Simulation summary

| Crystal | System | Functional | Remark | Average F–Si ICOHP of added F bonded to 1 Si [eV] | Mean F-Si bond order (ICOBI) for added F bonded to 1 Si |
|---|---|---|---|---|---|
| rearranged form of bare C54-TiSi$_2$(001), after adsorbing 11.5 F per nm² | 1.57 nm² surface cell | r2SCAN+rVV10 | a rebuilt layer, which a real surface needn't reach; from a provisional projection | -9.06 | 0.68 |